Compound & Symmetry & System & Functional & Remark & Result \\
\hline
LaYO3 & P-3m1 & +2% uniaxial strain along [0001] & r²SCAN & - & energy relative to the unstrained cell 1.899 meV/atom; uniaxial stress, positive in tension 2.213 GPa \\
Al1 N4 Sc3 & R$\bar{3}$m, rhombohedral & (0001) biaxial strain, ε$_∥$ = +2%, ε$_⊥$ = 0 & PBEsol & - & energy relative to the unstrained cell 13.63 meV/atom; mean in-plane stress, positive in tension 10.38 GPa \\
As2 Ga1 In3 N2 & Cm, monoclinic & (010) biaxial strain, ε$_∥$ = +1%, ε$_⊥$ = 0 & GAM & - & energy relative to the unstrained cell 2.018 meV/atom; mean in-plane stress, positive in tension 1.603 GPa \\
Ag1 Au1 Cl4 & C2/c, monoclinic & (001) plane strained biaxially by +1% & PET-OMAD-S+D3(BJ) (machine-learned potential) & - & energy relative to the unstrained cell 0.297 meV/atom; mean in-plane stress, positive in tension 0.214 GPa \\
beta-Ga2O3 & C2/m & +2% biaxial strain in the (001) plane & r²SCAN & - & energy relative to the unstrained cell 9.329 meV/atom; mean in-plane stress, positive in tension 7.037 GPa \\
C40 VSi$_2$ & P6$_2$22, hexagonal & (11$\bar{2}$0) plane strained biaxially by +2% & MACE-MPA-0 (machine-learned potential) & - & energy relative to the unstrained cell 14.91 meV/atom; mean in-plane stress, positive in tension 8.993 GPa \\
Ag1 Au4 Ni1 & P4/mmm, tetragonal & shear strain of +1.5% between the [100] and [001] directions & EAM (force field) & - & energy relative to the unstrained cell 0.569 meV/atom; shear stress 0.760 GPa \\
Al2GaB2P5 & Cm & +3% uniaxial strain along [010] & PBEsol & - & energy relative to the unstrained cell 7.571 meV/atom; uniaxial stress, positive in tension 4.814 GPa \\
perovskite KTaO$_3$ & - & +2% strain along [111], no Poisson relaxation & LDA & - & energy relative to the unstrained cell 4.843 meV/atom; uniaxial stress, positive in tension 6.811 GPa \\
Al1 B4 N5 & I$\bar{4}$, tetragonal & (001) plane strained biaxially by +3% & PBEsol & - & energy relative to the unstrained cell 23.00 meV/atom; mean in-plane stress, positive in tension 17.95 GPa \\
Ag1 Au2 Cu2 & C2/c, monoclinic & (001) plane strained biaxially by +0.75% & EAM (force field) & - & energy relative to the unstrained cell 1.104 meV/atom; mean in-plane stress, positive in tension 1.532 GPa \\
tetragonal BaO2 & I4/mmm & -2% uniaxial strain along [100] & PBEsol & - & energy relative to the unstrained cell 2.185 meV/atom; uniaxial stress, positive in tension -2.010 GPa \\
beta-PbO2 & P42/mnm & -1.2% biaxial strain in the (100) plane & PBEsol & - & energy relative to the unstrained cell 1.229 meV/atom; mean in-plane stress, positive in tension -1.260 GPa \\
B1 Ga3 P4 & P$\bar{4}$m2, tetragonal & (001) plane strained biaxially by +1.5% & PBEsol & - & energy relative to the unstrained cell 4.153 meV/atom; mean in-plane stress, positive in tension 2.451 GPa \\
4H-ZnS & - & -1% uniaxial deformation along [0001] & PBEsol & - & energy relative to the unstrained cell 0.934 meV/atom; uniaxial stress, positive in tension -1.240 GPa \\
Mg2 N2 Zn1 & I4/mmm, tetragonal & (100) plane strained biaxially by -3.6% & r²SCAN & - & energy relative to the unstrained cell 38.05 meV/atom; mean in-plane stress, positive in tension -15.05 GPa \\
B2 Co3 Sc1 & P6/mmm, hexagonal & +2% uniaxial deformation along [11$\bar{2}$0] & MACE-MPA-0 (machine-learned potential) & - & energy relative to the unstrained cell 3.572 meV/atom; uniaxial stress, positive in tension 5.544 GPa \\
Ga2 Se2 Te1 & I4$_1$md, tetragonal & +1% strain along [001], no Poisson relaxation & PBEsol & - & energy relative to the unstrained cell 0.346 meV/atom; uniaxial stress, positive in tension 0.390 GPa \\
InAl4P5 & Imm2 & +6.75% shear strain between [100] and [001] & MACE-MPA-0 (machine-learned potential) & - & energy relative to the unstrained cell 17.60 meV/atom; shear stress 3.804 GPa \\
GeS2 & P3121 & +1.5% biaxial strain in the (0001) plane & optB88-vdW & - & energy relative to the unstrained cell 2.102 meV/atom; mean in-plane stress, positive in tension 0.931 GPa \\
S1 Se2 & C2, monoclinic & (010) plane strained biaxially by +1% & r2SCAN+rVV10 & doubtful: it relaxed to a cell whose proportions differ from the given one's by over 8% & energy relative to the unstrained cell 0.988 meV/atom; mean in-plane stress, positive in tension 0.604 GPa \\
Sc3GeSe2 & Immm & +3% uniaxial strain along [100], other dimensions held & MACE-MPA-0 (machine-learned potential) & - & energy relative to the unstrained cell 6.908 meV/atom; uniaxial stress, positive in tension 3.436 GPa \\
Hg3ZnS2Te2 & Pmm2 & +2.4% biaxial strain in the (001) plane, other dimensions held & PET-OMat-S+D3(BJ) (machine-learned potential) & - & energy relative to the unstrained cell 10.02 meV/atom; mean in-plane stress, positive in tension 2.224 GPa \\
w-BN & - & (11$\bar{2}$0) plane strained biaxially by +0.5% & non-SCC DFTB (tight binding) & - & energy relative to the unstrained cell 0.705 meV/atom; mean in-plane stress, positive in tension 3.501 GPa \\